With r2SCAN ΔSCF, we obtain for a Zn atom (neighbours O at 1.95, 1.99, 2.03 and 2.04 Å; nearest metal Zn at 2.95 Å; 2.43 Å from the defect) at interstitial H (charge +1; as a hydroxyl; nearest metals Ga at 2.3 Å, Zn at 2.4 Å, Zn at 2.5 Å, Ga at 2.6 Å and Zn at 3.2 Å) in amorphous InGaZnO₄ cooled from the melt at 3 K/ps (remark: not checked against measurements; a learned potential made the glass; without the cell's charged background, about 0.2 eV higher per unit of positive charge) a core-level Zn 2p binding-energy shift (relative to its element's mean in the defect-free film) of 0.44 eV.